Computed values

[DFT-PBEsol] half-Heusler ZrCoBi, +1.5% [110] uniaxial strain: mass density = 10.24 g/cm^3, mean nearest-neighbor separation = 2.646 Å, shortest Bi–neighbor distance in the first coordination shell = 2.654 Å, largest Bi–ligand distance in the first coordination shell = 2.675 Å, mean transverse normal strain = -0.431 %
[PBE+D3(BJ)] CuSnO2 (P4/nmm, #129): mass density = 6.165 g/cm^3, mean nearest-neighbor separation = 2.021 Å, length of lattice vector a = 3.822 Å, length of lattice vector c = 7.900 Å, average distance from the Cu site to its 4 nearest neighbors = 1.950 Å
[DFT-PBE] YScN2 (P2/m, #10): mass density = 5.075 g/cm^3, mean nearest-neighbor separation = 2.361 Å
[DFT-PBEsol] Ba2RuSnO6 (P4/mmm, #123): mass density = 7.309 g/cm^3, mean nearest-neighbor separation = 2.183 Å, length of lattice vector a = 4.031 Å, length of lattice vector c = 8.254 Å, average distance from the Ru site to its 4 nearest neighbors = 2.016 Å
[DFT-PBEsol] copper(I) aluminate (R-3m, #166): mass density = 5.523 g/cm^3, mean nearest-neighbor separation = 2.015 Å, length of lattice vector a = 2.805 Å, length of lattice vector c = 16.22 Å, average distance from the Cu site to its 6 nearest neighbors = 2.350 Å [lab value: density 5.104 g/cm³ (rhombohedral, X-ray), a = 2.86 Å (delafossite)]
[DFT-PBEsol] ZnMgGa2Ge2 (P3m1, #156): mass density = 5.584 g/cm^3, mean nearest-neighbor separation = 2.679 Å, length of lattice vector a = 4.397 Å, length of lattice vector c = 6.648 Å, average distance from the Zn site to its 14 nearest neighbors = 3.075 Å
[DFT-PBEsol] AuCu (P63/mmc): mass density = 12.94 g/cm^3, mean nearest-neighbor separation = 2.564 Å, length of lattice vector a = 3.751 Å, length of lattice vector c = 5.488 Å, average distance from the Cu site to its 6 nearest neighbors = 2.564 Å [lab value: AuCu (tetra-auricupride, P4/mmm): density 15.03 g/cm³]
[DFT-PBE] PdPt2S3 (Cmc2_1, #36): mass density = 8.934 g/cm^3, mean nearest-neighbor separation = 2.326 Å, length of lattice vector a = 3.593 Å, length of lattice vector b = 20.81 Å, length of lattice vector c = 5.895 Å, average distance from the S site to its 6 nearest neighbors = 2.693 Å
[PBE+D3(BJ)] ScGaSe2Te (R3m, #160): mass density = 5.486 g/cm^3, mean nearest-neighbor separation = 2.675 Å, length of lattice vector a = 3.885 Å, length of lattice vector c = 27.81 Å, average distance from the Sc site to its 6 nearest neighbors = 2.725 Å
[DFT (LDA)] Al3Ta3N8 (P-6, #174): mass density = 6.444 g/cm^3, mean nearest-neighbor separation = 1.857 Å, length of lattice vector a = 8.216 Å, length of lattice vector c = 3.244 Å, average distance from the Ta site to its 4 nearest neighbors = 1.919 Å
[DFT-PBE] zinc-blende InP (F-43m): mass density = 4.577 g/cm^3, mean nearest-neighbor separation = 2.580 Å, length of lattice vector a = 5.959 Å, smallest separation between any indium atom and another atom = 2.580 Å [lab value: density 4.79 g/cm³ (cubic), a = 5.869 Å (zincblende, table headed low temperature)]
[DFT-PBE] Hf4CO3 (Pmmm): mass density = 13.32 g/cm^3, mean nearest-neighbor separation = 2.257 Å, length of lattice vector a = 3.210 Å, length of lattice vector b = 4.556 Å, length of lattice vector c = 6.597 Å, average distance from the O site to its 6 nearest neighbors = 2.308 Å
[DFT-PBEsol] Pb2ZrHfO6 (P4/mmm, #123): mass density = 9.217 g/cm^3, mean nearest-neighbor separation = 2.230 Å, length of lattice vector a = 4.126 Å, length of lattice vector c = 8.255 Å, average distance from the Hf site to its 6 nearest neighbors = 2.060 Å
[DFT (LDA)] CaAgAs (P6_3/mmc, #194): mass density = 5.918 g/cm^3, mean nearest-neighbor separation = 2.735 Å, length of lattice vector a = 4.377 Å, length of lattice vector c = 7.539 Å, average distance from the Ca site to its 12 nearest neighbors = 3.152 Å
[DFT-PBE] FeCo3Se8 (R-3, #148): mass density = 7.225 g/cm^3, mean nearest-neighbor separation = 2.403 Å, length of lattice vector a = 8.241 Å, length of lattice vector c = 10.13 Å, average distance from the Se site to its 4 nearest neighbors = 2.448 Å
[DFT-r2SCAN] ZrTaSi4 (C2/m): mass density = 6.753 g/cm^3, mean nearest-neighbor separation = 2.530 Å, length of lattice vector a = 14.48 Å, length of lattice vector b = 3.618 Å, length of lattice vector c = 7.217 Å, conventional unit cell angle β = 90.03 deg